DFT results

| compound | case | method | remark | result |
|---|---|---|---|---|
| dissociation of adsorbed SiH<sub>3</sub>N(CH<sub>3</sub>)<sub>2</sub> into SiH<sub>2</sub>N(CH<sub>3</sub>)<sub>2</sub>* and H* on Ni-terminated δ-Ni<sub>2</sub>Si(100) (lattice parameters b < a < c) bearing 13.4 Si atoms per nm² | 1.05 nm² cell | r2SCAN+rVV10//rev-vdW-DF2 | the same calculation in rev-vdW-DF2 missed its lab check on clean surfaces' barriers; the surface itself rearranges | intrinsic activation energy of the surface step, from the adsorbed reactant 0.53 eV; E<sub>TS</sub> relative to the gas-phase reactant -0.76 eV |
| surface reaction N<sub>2</sub>O_ads → NO_ads + N_ads on Ir(111) with 9.7 × 10¹⁴ cm⁻² of preadsorbed O | 1.03 nm² cell | optB88-vdW//rev-vdW-DF2 | the same calculation in rev-vdW-DF2 missed its lab check on clean surfaces' barriers; the layer rearranges into a higher form than its reference, and a lower one may exist; the search may have missed a lower arrangement of the layer | intrinsic activation energy of the surface step, from the adsorbed reactant 1.49 eV; reverse activation barrier from the separately adsorbed products 0.70 eV; E<sub>TS</sub> relative to the gas-phase reactant 1.19 eV |
| reaction Ni(acac)* → Ni(CH3C(O)CHC(CH2)O)* + H* on Al-terminated Ni2Al3(10-11) | acac: acetylacetonate | RPBE//rev-vdW-DF2 | the barrier may be too low, as DFT didn't follow the whole path | intrinsic activation energy of the surface step, from the adsorbed reactant 0.35 eV |
| decomposition of SiH<sub>2</sub>Cl<sub>2</sub>* to SiHCl<sub>2</sub>* + H* over silicon-terminated Mo<sub>3</sub>Si(110) with preadsorbed oxygen (17.0 atoms/nm²) | 1.35 nm² cell | RPBE//rev-vdW-DF2 | the surface itself rearranges; the layer rearranges into a lower form than its reference; it may split as it lands; the layer has a lower arrangement that the search missed; the barrier may be too high, as the path starts above the reactants' lowest state; counts from the reactant's rearranged layer; the top may be too high, as its layer is in a higher form than the reactant's; the search may have missed a lower arrangement of the layer; may include a further rebuilding of the surface; the reactant is unbound in this method, so this means little | intrinsic activation energy of the surface step, from the adsorbed reactant 7.30 eV |